Crystal & Space group & Case & Method & Remark & Formation energy [eV] \\
\hline
WMoSe2Te2 & P3m1 & neutral Se-on-Mo antisite, 24-atom cell, from the pure elements & r2SCAN meta-GGA & doubtful: it includes the strain energy of another functional's geometry & 4.44 \\
trigonal MgAl₂ & P-3m1 & neutral Mg self-interstitial (Mgᵢ), 24-atom cell, Al-rich & PET-MAD-S 1.6 (machine-learned potential) & - & 3.29 \\
GaSe & - & neutral Ga monovacancy (VGa) in a sheet, 36-atom cell, Se-rich & SevenNet-l3i5 (machine-learned potential) & - & 0.97 \\
monoclinic WTiMo₂Te₈ & Cm & neutral W self-interstitial (Wᵢ), 24-atom cell, from the pure elements & r2SCAN meta-GGA & doubtful: it includes the strain energy of another functional's geometry & 1.63 \\